{"formula": "TlC3H2Se", "sg": "P-1", "xc": "HSE06+SOC", "900 K conductivity-to-relaxation-time ratio (undoped) [×10¹⁸ per Ω m s]": 0.00012}
{"formula": "half-Heusler ZrPdPb", "sg": "F-43m", "xc": "r2SCAN", "remark": "without LO-TO splitting", "highest Γ-point phonon frequency [1/cm]": 184}
{"formula": "Ca3Ga4O9", "sg": "Cmm2", "xc": "r2SCAN", "remark": "signs depend on the cell's orientation", "bare electronic contribution to r33 [pm/V]": -0.22, "bare electronic contribution to r51 [pm/V]": 0.04, "bare electronic contribution to r13 [pm/V]": 0.04, "bare electronic contribution to r23 [pm/V]": 0.22, "bare electronic contribution to r42 [pm/V]": 0.22}
{"formula": "alpha-Si3N4", "xc": "r2SCAN", "centre of the most intense infrared absorption band [1/cm]": 848, "IR intensity of the most intense mode [km/mol]": 2462, "total IR intensity [km/mol]": 9149, "maximum polar-mode LO frequency ωLO [1/cm]": 1126}